Simulation summary

PBEsol+SOC gives MgCa4Sr (P4/mmm, no. 123) a DOS near EF (about ±0.2 eV) of 1.156 states/eV per atom.
DFT-PBEsol predicts that PdRhAs (P4/nmm, no. 129) (under uniaxial strain of -0.8% in the [100] direction) has a DOS near EF (about ±0.2 eV) of 0.147 states/eV per atom, a ΔE vs. the undeformed cell of 0.433 meV per atom and an axial stress under uniaxial loading (tensile positive) of -1.102 GPa.